Simulation summary

HSE06 on r²SCAN geometries predicts that an In atom (bonded to 5 O and 1 H; to 6 O without the defect; 1.91 Å from the defect) at an O vacancy holding one H (charge -1; as H on metal; the missing O was bonded to 1 In, 1 Ga and 1 Zn; nearest metals Zn at 2.0 Å, In at 2.1 Å, Ga at 2.2 Å, Ga at 2.6 Å and Ga at 2.9 Å) in InGaZnO4 with an amorphous structure (remark: such values missed their lab check, which had only other elements; a learned potential made the glass; it may ionize in a larger cell; metals trap two of the electrons, and in HSE06 such forms are almost never as stable as charge +1) has a quadrupole coupling C_Q of ¹¹⁵In of 283 MHz.